Simulation summary

Crystal	Symmetry	System	Theory	Remark	Result
TiSi2	Cmcm	Sc-for-Si substitution (Sc_Si), the lowest of the inequivalent sites	r2SCAN	not checked against measurements	defect formation energy of dissolved Sc, chemical potentials fixed by bulk Sc and bulk Si 0.63 eV
initially bare 4H-SiC(11-20), after adsorbing 7.5 S per nm²	-	1.07 nm² cell	r²SCAN+rVV10	from a provisional projection	back-bond strength as mean ICOHP before modification, C–Si bonds that stay intact at surface C bonding to 1 added S -8.61 eV; avg. ICOHP (C–Si back bonds, intact), after modification, surface C bound to 1 added S -6.60 eV